Simulation summary

formula & system & theory & remark & E$_{a}$,rev (from adsorbed products) [eV] & overall barrier height, largest energy difference between any state and a later, higher one, counting desorption [eV] \\
\hline
amorphous InGaZnO$_{4}$ with a surface OH concentration of 6.9 per nm² & reaction O-H* + O-SiMe2(NMe2)* → (O)2SiMe2* + HNMe2 (later ligand exchange; following O-H* + SiMe2(NMe2)2 → O-SiMe2(NMe2)* + HNMe2; the grafted Si is bonded to one O of the surface), 1.16 nm² cell & ωB97M-V//r²SCAN+rVV10 & r2SCAN+rVV10 missed its lab check on barriers; a higher saddle may lie on the way; may be largely strain; one patch of a glass that a learned potential made; other bonds change too; the saddle covers only part of the step & 0.31 & 1.17 \\